Calculated properties

amorphous hydrogenated silicon carbonitride (a-SiCN:H) containing 39 at.% hydrogen (Si36N22C28H54 model), reaction Si-H + NH3 → Si-NH2 + H2 of one molecule with one Si-H bond, averaged over 3 representative bonds by r²SCAN+rVV10 (remark: barely checked against measurements; the glass is a bond-switching model; probably about 0.2 eV too low, to judge by coupled cluster on molecules; at some sites it includes a lasting rearrangement of the glass) => transition-state energy relative to the gas-phase molecule and pristine glass 1.71 eV
amorphous MgSiO3, reaction Si-O + NH3 → Si-NH2 + H-O of one molecule with one Si-O bond, at one 1.62 Å bond picked as typical, with the attacked Si bonded to 4 O, and the leaving O to 1 Si and 3 Mg at angles of 80°, 128° and 139° to the bond by rev-vdW-DF2 on r²SCAN+rVV10 geometries (remark: barely checked against measurements; a learned potential made the glass; other bonds change too; probably about 0.2 eV too low, to judge by coupled cluster on molecules; the search is unsure in glasses with a metal; the highest of 3 saddles; counted from a lower form of the glass) => transition-state energy relative to the gas-phase molecule and pristine glass 2.66 eV
organosilicate glass (SiCOH) with one methyl group to each Si (modelled as Si22C22O33H66), reaction Si-CH3 + HCl → Si-Cl + CH4 of one molecule with one Si-CH3 bond, at one 1.84 Å bond picked as typical, with the attacked Si bonded to 3 O and 1 C, and the leaving C to 3 H and 1 Si at angles of 110°, 111° and 112° to the bond by PBE0-D3(BJ) on r²SCAN+rVV10 geometries (remark: barely checked against measurements; the glass is a bond-switching model; probably about 0.2 eV too low, to judge by coupled cluster on molecules) => transition-state energy relative to the gas-phase molecule and pristine glass 1.75 eV, activation barrier ΔE‡ referenced to the molecule's most stable precursor state at the bond 2.16 eV
amorphous SiO2 with 4.1 OH/nm², reaction Mo(CO)6 → Mo(CO)5* + CO at a full inhibitor layer of acetic acid (bound by AcOH + OH* → C2H3O2* + H2O; 3.4 per nm²), less one molecule per cell,, surface cell area 1.45 nm² by rev-vdW-DF2//r²SCAN+rVV10 (remark: not checked against measurements; one patch of a glass that a learned potential made; the slab has a lower form) => ΔE‡ relative to the separated reactants 0.91 eV, ΔE‡ (from the adsorbed state) 1.42 eV, increase in TS energy caused by the inhibitor, relative to the uninhibited surface, each at its best site 0.39 eV, E(adsorbed products) − E(separated reactants) 0.64 eV, reaction energy between isolated reactants and isolated products 0.80 eV
bare ruthenium(0001), reaction HfCpCl3 → C5H4Cl3Hf* + H* (by C-H scission; HfCpCl3 = trichloro(cyclopentadienyl)hafnium) at a full inhibitor layer of acetylacetone (enol) (bound by Hacac → C5H7O2* + ½ H2; 2.5 per nm²), surface cell area 1.57 nm² by optB88-vdW//r²SCAN+rVV10 (remark: not checked against measurements; the inhibitors move aside, over an unknown barrier) => ΔE‡ relative to the separated reactants 0.08 eV, ΔE‡ (from the adsorbed state) 0.94 eV, increase in TS energy caused by the inhibitor, relative to the uninhibited surface, each at its best site 1.80 eV, E(adsorbed products) − E(separated reactants) -0.77 eV
bare tungsten(110), reaction Ru(EtCp)2 → C14H17Ru* + H* (by C-H scission; Ru(EtCp)2 = bis(ethylcyclopentadienyl)ruthenium), surface cell area 1.13 nm² by optB88-vdW//r²SCAN+rVV10 (remark: r2SCAN+rVV10 missed its lab check on barriers; crowded by its periodic images) => ΔE‡ relative to the separated reactants -3.12 eV
amorphous Ta2O5 with 4.7 OH per nm², reaction O-H* + Ru(tmm)(CO)3 → O-Ru(CO)3(tmm·H)* (Ru(tmm)(CO)3 = tricarbonyl(trimethylenemethane)ruthenium) at a full inhibitor layer of acetylacetone (enol) (bound by Hacac + OH* → C5H7O2* + H2O; 3.1 per nm²), less one molecule per cell,, 1.27 nm² cell by rev-vdW-DF2//r²SCAN+rVV10 (remark: not checked against measurements; one patch of a glass that a learned potential made; the slab has a lower form) => ΔE‡ relative to the separated reactants 0.52 eV, ΔE‡ (from the adsorbed state) 1.29 eV, increase in TS energy caused by the inhibitor, relative to the uninhibited surface, each at its best site 0.18 eV, E(adsorbed products) − E(separated reactants) -0.29 eV
amorphous Al2O3 with 7.2 OH per nm², reaction O-H* + Hf(NMe2)4 → O-Hf(NMe2)3* + HNMe2 (Hf(NMe2)4 = tetrakis(dimethylamido)hafnium) at a full inhibitor layer of aniline (bound by aniline + OH* → C6H6N* + H2O; 4.5 per nm²), less one molecule per cell,, 1.11 nm² cell by r²SCAN+rVV10 (remark: not checked against measurements; from a constrained structure, not a true saddle; one patch of a glass that a learned potential made; the slab has a lower form) => ΔE‡ relative to the separated reactants 3.48 eV, ΔE‡ (from the adsorbed state) 4.24 eV
bare copper(111), reaction HexSH → C6H13S* + H* (by S-H scission; HexSH = hexanethiol), surface cell area 0.88 nm² by optB88-vdW//r²SCAN+rVV10 (remark: r2SCAN+rVV10 missed its lab check on barriers) => ΔE‡ relative to the separated reactants -0.68 eV
a-Si3N4 with 4.3 NH2/nm² and 4.3 NH/nm², reaction [C4H11N]* + HfCl4 → [C4H11N]·HfCl4* at a full inhibitor layer of butylamine (bound by BuNH2 → C4H11N*; 1.7 per nm²), surface cell area 1.16 nm² by ωB97M-V//r²SCAN+rVV10 (remark: not checked against measurements; an unconfirmed saddle; its edge-sharing tetrahedra may be unusually reactive; one patch of a glass that a learned potential made; the reference layer relaxed to a lower form; the slab has a lower form) => ΔE‡ relative to the separated reactants -0.95 eV, ΔE‡ (from the adsorbed state) 1.64 eV
bare molybdenum(110), reaction [C5H13O2Si]* + Mo(CO)6 → [C5H13O2Si]Mo(CO)5* + CO at a full inhibitor layer of trimethoxy(propyl)silane (bound by Si(nPr)(OMe)3 → SiC5H13O2* + CH2O* + ½ H2; 2.0 per nm²), surface cell area 1.54 nm² by r²SCAN+rVV10 (remark: not checked against measurements; the top may be a constrained point on the way into the layer) => ΔE‡ relative to the separated reactants 0.24 eV
amorphous InGaZnO4 with 6.9 OH per nm², reaction MoO2Cl2 → MoO2Cl* + Cl* at a full inhibitor layer of butanethiol (bound by BuSH + OH* → C4H9S* + H2O; 5.2 per nm²), 1.16 nm² cell by optB88-vdW//r²SCAN+rVV10 (remark: not checked against measurements; an unconfirmed saddle; one patch of a glass that a learned potential made; the slab has a lower form) => ΔE‡ relative to the separated reactants 0.22 eV, ΔE‡ (from the adsorbed state) 0.76 eV
amorphous fluorinated silicon oxide (SiOF) with 7 at.% fluorine (simulation cell Si36F8O68), reaction Si-F + HCl → Si-Cl + HF of one molecule with one Si-F bond, one typical 1.57 Å Si–F bond, bonded neighbours: 1 F and 3 O for the target Si, 1 Si for the outgoing F by r²SCAN+rVV10 (remark: barely checked against measurements; the glass is a bond-switching model; probably about 0.2 eV too low, to judge by coupled cluster on molecules) => transition-state energy relative to the gas-phase molecule and pristine glass 1.52 eV, activation barrier ΔE‡ referenced to the molecule's most stable precursor state at the bond 1.94 eV
organosilicate glass (SiCOH) with CH2 as a quarter of its bridges (modelled as Si32C16O48H32), reaction Si-C + H2O → Si-OH + H-C of one molecule with one Si-C bond, at one 1.86 Å bond picked as typical, with the attacked Si bonded to 2 O and 2 C, and the leaving C to 2 H and 2 Si at angles of 108°, 110° and 118° to the bond by PBE0-D3(BJ) on r²SCAN+rVV10 geometries (remark: barely checked against measurements; the glass is a bond-switching model; probably about 0.2 eV too low, to judge by coupled cluster on molecules) => transition-state energy relative to the gas-phase molecule and pristine glass 2.06 eV, activation barrier ΔE‡ referenced to the molecule's most stable precursor state at the bond 2.56 eV
hydrogenated amorphous silicon nitride (a-SiN:H, 20 at.% H, Si44N62H26 supercell), reaction Si-H + HF → Si-F + H2 of one molecule with one Si-H bond, one 1.47 Å bond sampled as typical, leaving H initially bonded to 1 Si, attacked Si lying 1.47 Å from its H neighbour and 1.72, 1.75 and 1.85 Å from its three N neighbours by r²SCAN on r²SCAN+rVV10 geometries (remark: barely checked against measurements; the glass is a bond-switching model; probably about 0.2 eV too low, to judge by coupled cluster on molecules) => transition-state energy relative to the gas-phase molecule and pristine glass 1.38 eV
bare (010) surface plane of NiSi (Pnma indexing, shortest cell edge along b), reaction Ru(tmm)(CO)3 → Ru(tmm)(CO)2* + CO* (Ru(tmm)(CO)3 = tricarbonyl(trimethylenemethane)ruthenium) at a full inhibitor layer of aniline (bound by aniline → C6H6N* + H*; 2.7 per nm²), less one molecule per cell,, surface cell area 1.13 nm² by optB88-vdW//r²SCAN+rVV10 (remark: not checked against measurements; other bonds change too; the slab has a lower form; the top may be a constrained point on the way into the layer) => ΔE‡ relative to the separated reactants -0.09 eV, increase in TS energy caused by the inhibitor, relative to the uninhibited surface, each at its best site 1.05 eV
amorphous TiO2 with 4.1 OH per nm², reaction MoCl5 → MoCl4* + Cl* at a full inhibitor layer of 3-hexyne (bound by hexyne + H* → C6H11*; 2.7 per nm²), less one molecule per cell,, 1.46 nm² cell by r²SCAN+rVV10 (remark: not checked against measurements; an unconfirmed saddle; one patch of a glass that a learned potential made) => ΔE‡ relative to the separated reactants -1.09 eV, ΔE‡ (from the adsorbed state) 0.36 eV, increase in TS energy caused by the inhibitor, relative to the uninhibited surface, each at its best site 0.32 eV
native copper oxide modeled as Cu2O(100) with 5.6 bridging OH nm⁻², reaction Hf(NMe2)4 → Hf(NMe2)3* + NMe2* (Hf(NMe2)4 = tetrakis(dimethylamido)hafnium) at a full inhibitor layer of acetylacetone (enol) (bound by Hacac + OH* → C5H7O2* + H2O; 2.8 per nm²), surface cell area 1.43 nm² by rev-vdW-DF2//r²SCAN+rVV10 (remark: not checked against measurements; a higher saddle may lie on the way; an unconfirmed saddle) => ΔE‡ relative to the separated reactants 2.78 eV, ΔE‡ (from the adsorbed state) 3.29 eV
disordered RuO2 on Ru(0001) with an OH density of 3.8 nm⁻² (ruthenium native-oxide model), reaction Ru(tmm)(CO)3 → Ru(tmm)(CO)2* + CO (Ru(tmm)(CO)3 = tricarbonyl(trimethylenemethane)ruthenium) at a full inhibitor layer of (dimethylamino)trimethylsilane (bound by SiMe3(NMe2) + H* → SiC3H9* + C2H7N; 2.5 per nm²), surface cell area 1.57 nm² by optB88-vdW//r²SCAN+rVV10 (remark: not checked against measurements; a surface atom is drawn up, over an unknown barrier; from a constrained structure, not a true saddle; its electronic state is in doubt; one patch of a glass that a learned potential made; the true top may be higher) => ΔE‡ relative to the separated reactants 1.44 eV, ΔE‡ (from the adsorbed state) 2.11 eV, increase in TS energy caused by the inhibitor, relative to the uninhibited surface, each at its best site 1.15 eV
amorphous HfO2 with 6.7 OH per nm², reaction O-H* + HfI4 → O-HfI3* + HI at a full inhibitor layer of ethanol (bound by EtOH + OH* → C2H5O* + H2O; 5.9 per nm²), 1.19 nm² cell by r²SCAN+rVV10 (remark: not checked against measurements; a lower path may exist; an unconfirmed saddle; one patch of a glass that a learned potential made) => ΔE‡ relative to the separated reactants 0.09 eV, ΔE‡ (from the adsorbed state) 0.79 eV, increase in TS energy caused by the inhibitor, relative to the uninhibited surface, each at its best site 2.23 eV
B/P co-doped amorphous silica (3 B and 2 P per 14 Si, Si28B6P4O75 supercell), reaction B-O + H2O → B-OH + H-O of one molecule with one B-O bond, at a single typical bond 1.35 Å long, where the attacked boron has 3 B–O bonds and the leaving oxygen has 1 O–B and 1 O–Si bonds 142° apart by rev-vdW-DF2 on r²SCAN+rVV10 geometries (remark: barely checked against measurements; the glass is a bond-switching model; probably about 0.2 eV too low, to judge by coupled cluster on molecules) => transition-state energy relative to the gas-phase molecule and pristine glass 0.73 eV, activation barrier ΔE‡ referenced to the molecule's most stable precursor state at the bond 1.18 eV
clean TiN(100) surface, reaction Ru(PhEt)(Et-chd) → Ru(PhEt)* + Et-chd* (Ru(PhEt)(Et-chd) = (1-ethyl-1,4-cyclohexadiene)(ethylbenzene)ruthenium) at a full inhibitor layer of acetylacetone (enol) (bound by Hacac → C5H7O2* + ½ H2; 3.4 per nm²), surface cell area 1.78 nm² by optB88-vdW//r²SCAN+rVV10 (remark: not checked against measurements; a surface atom is drawn up, over an unknown barrier; from a constrained structure, not a true saddle; its electronic state is in doubt) => ΔE‡ relative to the separated reactants 6.03 eV, ΔE‡ (from the adsorbed state) 6.92 eV, increase in TS energy caused by the inhibitor, relative to the uninhibited surface, each at its best site 6.05 eV
amorphous hydrogenated silicon carbonitride (a-SiCN:H) containing 21 at.% hydrogen (Si46N32C26H28 model), reaction Si-N + H2O → Si-OH + H-N of one molecule with one Si-N bond, one representative 1.81 Å bond, attacked Si coordinated by 3 N and 1 C, leaving N by 3 Si at 113° and 121° to that bond by r²SCAN on r²SCAN+rVV10 geometries (remark: barely checked against measurements; the glass is a bond-switching model; other bonds change too; this glass's gap and easiest reactions may be those of defects; probably about 0.2 eV too low, to judge by coupled cluster on molecules; the highest of 2 saddles) => transition-state energy relative to the gas-phase molecule and pristine glass 1.76 eV, activation barrier ΔE‡ referenced to the molecule's most stable precursor state at the bond 1.94 eV
hydroxylated (-111) surface of monoclinic ZrO2, with 4.5 bridging OH groups per nm², reaction [C4H10O3P]H* + Ru(EtCp)2 → [C4H10O3P]Ru(EtCp)* + EtCpH (Ru(EtCp)2 = bis(ethylcyclopentadienyl)ruthenium) at a full inhibitor layer of butylphosphonic acid (bound by BuPO3H2 + OH* → PC4H10O3* + H2O; 4.5 per nm²), surface cell area 1.33 nm² by HSE06-D3(BJ)//r²SCAN+rVV10 (remark: not checked against measurements; the reference layer relaxed to a lower form) => ΔE‡ relative to the separated reactants 2.54 eV, ΔE‡ (from the adsorbed state) 3.32 eV, E(adsorbed products) − E(separated reactants) 1.63 eV, reaction energy between isolated reactants and isolated products 2.48 eV